pristine (-111) facet of m-HfO2, W atom (in F5W; bonded to 5 F, and to 2 O of the surface) of the adsorbed product of the step WF6 → WF5* + F*, adsorption density 0.76 nm⁻² by r2SCAN ΔSCF on r2SCAN+rVV10 geometries (remark: not checked against measurements; the product may have lower forms; less sure for a transition metal in a compound) → initial-state W 4f7/2 chemical shift referenced to W bonded to 6 F atoms in the free WF6 molecule -1.19 eV